Sr2BiScO6 (P21/c), Bi_Sc center, Δμ at the growth limit of lowest defect ΔHf by r2SCAN with HSE06 band edges (remark: further charges may be stable) -> E_form (EF at midgap) 0.11 eV
Sr2Hf3O8 (C2/m), Sr_Hf center, Wyck. 4h, x/a = 0, y/b = 0.26, z/c = 0.5, allowed chemical potentials that minimize the defect's E_f by r2SCAN with HSE06 band edges -> E_form (EF at midgap) 1.18 eV
BeSnP2 (I-42d), Sn_i center, Δμ at the growth limit of lowest defect ΔHf by r2SCAN with HSE06 band edges (remark: further charges may be stable) -> E_form (EF at midgap) 4.40 eV
Ba3ZnNb2O9 (P-3m1), Ba_Zn center, Δμ at the growth limit of lowest defect ΔHf by r2SCAN with HSE06 band edges -> E_form (EF at midgap) 2.89 eV
Sr3B6O11F2 (P21), S_F center, Wyckoff position 2a at (0.37, 0.92, 0.39), chemical potentials most favourable to the defect by r2SCAN with HSE06 band edges -> E_form (EF at midgap) 0.85 eV
Sr2NbN3 (C2/c), C_N center, lattice site 4e (0, 0.59, 0.25), growth environment where the defect forms most readily by r2SCAN with HSE06 band edges -> E_form (EF at midgap) 1.14 eV
Ba4MgSi2N6 (Fddd), P_Si center, Δμ at the growth limit of lowest defect ΔHf by r2SCAN with HSE06 band edges -> E_form (EF at midgap) -0.33 eV
GaAl3O6 (R-3), Mg_Ga center, Δμ at the growth limit of lowest defect ΔHf by r2SCAN with HSE06 band edges (remark: further charges may be stable) -> E_form (EF at midgap) 0.11 eV
LuBiO3 (Pnma), Pb on Bi's site, in the growth that favours it most by r2SCAN with HSE06 band edges -> E_form (EF at midgap) -0.23 eV
pseudowollastonite-type BaGeO3 (C2/c), Sb_Ge center, 8f site at (0.12, 0.46, 0.25), most favorable growth conditions for the defect by r2SCAN with HSE06 band edges -> E_form (EF at midgap) 1.16 eV
Ba2GaNbO6 (Fm-3m), V on Nb's site, in the growth that favours it most by r2SCAN with HSE06 band edges (remark: further charges may be stable) -> E_form (EF at midgap) 1.82 eV
SrTiO3 (P4mm), Ti_i center, Δμ at the growth limit of lowest defect ΔHf by r2SCAN with HSE06 band edges (remark: further charges may be stable; By its imaginary polar vibration the perfect crystal would distort at 0 K, and these numbers are for the undistorted form) -> E_form (EF at midgap) -1.71 eV
ZrCuSiAs-type LaZnAsO (P4/nmm), Zr_La center, Δμ at the growth limit of lowest defect ΔHf by r2SCAN with HSE06 band edges (remark: further charges may be stable) -> E_form (EF at midgap) 0.46 eV
BaZnAsF (P4/nmm), O_F center, Δμ at the growth limit of lowest defect ΔHf by r2SCAN with HSE06 band edges -> E_form (EF at midgap) 0.20 eV
AlVO4 (C2/m), Si on V's site, in the growth that favours it most by r2SCAN with HSE06 band edges (remark: further charges may be stable) -> E_form (EF at midgap) 2.42 eV
Mg2Ge3O8 (C2/m), Sb_Ge center, Wyck. 4h, x/a = 0, y/b = 0.26, z/c = 0.5, allowed chemical potentials that minimize the defect's E_f by r2SCAN with HSE06 band edges -> E_form (EF at midgap) 0.31 eV
CsNaTiO3 (Cmcm), Nb_Ti center, Δμ at the growth limit of lowest defect ΔHf by r2SCAN with HSE06 band edges (remark: further charges may be stable) -> E_form (EF at midgap) -0.72 eV
calcium ferrite-type SrIn2O4, Cl_O center, Wyckoff 4c, x = 0.48, y = 0.25, z = 0.28, in the chemical potential limit that most favors the defect by r2SCAN with HSE06 band edges (remark: further charges may be stable) -> E_form (EF at midgap) 0.99 eV
Li2HfF6 (P-31m), Al_Hf center, Δμ at the growth limit of lowest defect ΔHf by r2SCAN with HSE06 band edges (remark: further charges may be stable) -> E_form (EF at midgap) -0.71 eV
AgTaO3 (R-3c), V on Ta's site, in equilibrium with the phases into which the crystal would decompose by r2SCAN with HSE06 band edges (remark: further charges may be stable) -> E_form (EF at midgap) 1.41 eV
Hf3SiO8 (I-42m), Al_Hf center, 4d position, fractional coordinates 0, 0.5, 0.25, optimal growth conditions for forming this defect by r2SCAN with HSE06 band edges -> E_form (EF at midgap) -0.23 eV
La3SbO3 (C2/m), N_O center, 4i site at (0.34, 0, 0.99), under the growth conditions most favorable for the defect by r2SCAN with HSE06 band edges -> E_form (EF at midgap) -0.61 eV
PNF2 (Cmc21), F_N center, Δμ at the growth limit of lowest defect ΔHf by r2SCAN+rVV10 with HSE06 band edges (remark: further charges may be stable) -> E_form (EF at midgap) 1.31 eV
Hg2(AsO4)F (C2/c), F_O center, Wyckoff site 8f, x = 0.09, y = 0.06, z = 0.14, chemical potentials fixed by the decomposition phases by r2SCAN with HSE06 band edges -> E_form (EF at midgap) 0.10 eV